Task: estimate the DFT-PBEsol result for Rb5Sr2Bi3 in #139.
Answer: computed VBM–CBM gap 0.00 eV

Task: estimate the DFT (LDA) result for the (010) facet of WIrO4 in #65 (film 9.9 angstroms in thickness).
Answer: vacuum work function 5.02 eV

Task: estimate the MEAM (force field) result for the (0001) surface of CoCu2 in P-3m1 (19.0 Å film).
Answer: surface energy per unit area 1.24 J m⁻²

Q: What does DFT-PBEsol give for the (100) facet of In2GaNAs2 in #44 (film 7.7 angstroms in thickness)?
A: The surface energy per unit area is 0.38 J m⁻².

Q: What does DFT-PBEsol give for Ge substituting for Ga (next to 1 Ga, 1 S and 2 Te) in a sheet of Ga4Te2SeS (25% Ge)?
A: The computed widest band gap in the vicinity of the Fermi level is 0.356 eV and the computed highest occupied to lowest unoccupied eigenvalue gap is 0.000 eV.

Q: What does DFT-PBEsol give for the (100) facet of ordered In0.5Ga0.5P in #31 (film 4.0 angstroms in thickness)?
A: The CBM depth below vacuum is 3.75 eV.

Q: What does DFT-PBE give for Ta3Nb2VN6 in P31m?
A: The D_calc is 10.60 g cm⁻³, the average distance from each atom to its closest neighbor is 2.050 Å, the lattice constant a is 5.187 Å, the c-axis lattice parameter is 5.807 Å, the mean bond length at the Nb site for 3-fold coordination is 2.179 Å and the mean bond length at the V site for 3-fold coordination is 1.955 Å.

Q: What does PET-OMAD-S (machine-learned potential) give for the (010) facet of ordered Mg0.25Cd0.25Zn0.5O in #38 (film 7.9 angstroms in thickness)?
A: The surface energy per unit area is 2.45 J m⁻².